AgGeSeS2 (C2/m) | rVV10 | K_0: 30 GPa
orthorhombic CsLiCdTeSe (C2221) | PET-OMat-S (machine-learned potential) | K_0: 17 GPa